Simulation summary

bare Si₀.₅Ge₀.₅(001)-2×1 surface, epitaxially strained to silicon (−2.0%), reaction AsH3(g) → AsH2* + H* (dissociative adsorption) at the two atoms of one dimer (bare Ge and bare Ge), periodic surface cell, 2.36 nm²
functional: transition-state theory on RPBE//r²SCAN+rVV10
remark: r2SCAN+rVV10 missed its lab check on barriers; one random arrangement of the alloy
decadic logarithm of the rate per available site in 1/s, from the gas phase over the barrier, at 1 Torr and 400 °C: -2.2
decadic logarithm of the rate per available site in 1/s, from the gas phase over the barrier, at 1 Torr and 600 °C: -1.1
decadic logarithm of the rate per available site in 1/s, from the gas phase over the barrier, at 1 Torr and 800 °C: -0.4
decadic logarithm of the rate per available site in 1/s, from the gas phase over the barrier, at 1 Torr and 1000 °C: 0.2